First-principles data

Crystal  Space group  expt.  Method  Remark  μ0M [T]
Cr2NiO4  R-3m  Cr2NiO4 (spinel, Fd-3m): saturation moment per atom = 0.0471 μB (4 K)  r2SCAN+U  the magnetic order is undecided  0.00